Calculated properties

RuO(OH)* fragmentation step giving RuO* + OH* on a RuAl(110) slab with an Al/Ru mixed termination / optB88-vdW//rev-vdW-DF2 (remark: this method puts whole depositions too far uphill) / reaction energy (each species adsorbed separately) 0.34 eV
the reaction SiHCl3* → SiHCl2* + Cl* on Si-terminated tetragonal MoSi2(112) precovered with 19.4 Mo per nm², 1.24 nm² cell / RPBE//rev-vdW-DF2 (remark: not checked against measurements; an adsorbed state may be short-lived; it may split as it lands; the surface itself rearranges; the layer rearranges into a lower form than its reference; a pose with a barely broken bond is lower) / reaction energy (each species adsorbed separately) -3.24 eV